{"formula": "SnPdAuAg", "sg": "F-43m, cubic", "xc": "HSE06", "calculated E_g [eV]": 0.00}
{"formula": "OsSbTe(001) surface", "sg": "P2_1/c, monoclinic", "case": "9.2 Å thin film", "xc": "HSE03", "calculated E_g [eV]": 0.00}
{"formula": "Pt2MgSrSi2", "sg": "P-3m1, trigonal", "xc": "r²SCAN+D3(BJ)-ATM+SOC", "calculated E_g [eV]": 0.00}
{"formula": "YScCS", "sg": "R3m", "case": "(11-20) surface, 7.1 Å film", "xc": "PBEsol", "calculated E_g [eV]": 0.58}
{"formula": "α-ZrI2", "case": "2D sheet, N = 2 layers", "experimental value": "bulk ZrI2 (α (β-MoTe2 type), P21/m): band gap 0.1 eV (approximate, electrical)", "xc": "LDA", "calculated E_g [eV]": 0.31}
{"formula": "CoSrTeO5(010) surface", "sg": "C2/c, monoclinic", "case": "9.4 Å thin film", "xc": "PBEsol+DMFT", "calculated E_g [eV]": 2.96}
{"formula": "TlHgRbCl6(11-20) surface", "sg": "P312, trigonal", "case": "3.4 Å thin film", "xc": "HISS", "calculated E_g [eV]": 4.72}
{"formula": "Hf2ZrPd4Si4", "sg": "Immm", "xc": "HSE06", "calculated E_g [eV]": 0.00}
{"formula": "Zr2Co2Zn", "sg": "C2/m", "xc": "r2SCAN", "calculated E_g [eV]": 0.00}
{"formula": "Fe3GeTe2", "sg": "P6_3/mmc, hexagonal", "case": "2D sheet, 1-layer", "xc": "TM", "calculated E_g [eV]": 0.00}
{"formula": "Ir5W4Ta(110) surface", "sg": "P4/mmm, tetragonal", "case": "7.8 Å thin film", "xc": "v2-sregTM", "calculated E_g [eV]": 0.00}
{"formula": "GaAu2Zr(110) surface", "sg": "Fm-3m, cubic", "case": "7.0 Å thin film", "xc": "PBEsol", "calculated E_g [eV]": 0.00}
{"formula": "Bi2SnMg(110) surface", "sg": "I-42d, tetragonal", "case": "9.5 Å thin film", "xc": "HSEsol", "calculated E_g [eV]": 0.62}
{"formula": "Mo2Nb6Hf(100) surface", "sg": "C2/m, monoclinic", "case": "9.8 Å thin film", "xc": "HISS", "calculated E_g [eV]": 0.00}
{"formula": "ordered Zr0.5Ti0.5C(11-20) surface", "sg": "R-3m, rhombohedral", "case": "4.8 Å thin film", "xc": "LDA", "calculated E_g [eV]": 0.00}
{"formula": "TiBi2", "sg": "Fddd", "case": "(010) surface, 10.1 Å film", "xc": "HSE06", "calculated E_g [eV]": 0.00}
{"formula": "ordered Ge0.25Si0.75(100) surface", "sg": "P-4m2, tetragonal", "case": "H-capped slab of thickness 5.8 Å", "xc": "HSE06", "calculated E_g [eV]": 2.08}
{"formula": "Ir2RuW3(110) surface", "sg": "P4/mmm, tetragonal", "case": "7.8 Å thin film", "xc": "HISS", "calculated E_g [eV]": 0.00}
{"formula": "InCuPd2Sc4(10-10) surface", "sg": "R-3m, rhombohedral", "case": "6.8 Å thin film", "xc": "HSE06", "calculated E_g [eV]": 0.00}
{"formula": "ordered Mg0.5Zn0.25Hg0.25Te", "sg": "Pm, monoclinic", "xc": "HSE06", "calculated E_g [eV]": 1.85}
{"formula": "Zn2Pb3S5(010) surface", "sg": "C2/m, monoclinic", "case": "8.2 Å thin film", "xc": "HSE06", "calculated E_g [eV]": 2.17}
{"formula": "In3AlN2P2", "sg": "Cm", "xc": "HSE06", "calculated E_g [eV]": 0.00}
{"formula": "InMgBr3(010) surface", "sg": "Pnma, orthorhombic", "case": "5.9 Å thin film", "xc": "HSEsol", "calculated E_g [eV]": 4.14}
{"formula": "Ga3AuRh", "sg": "C2/m, monoclinic", "xc": "HSE06", "calculated E_g [eV]": 0.00}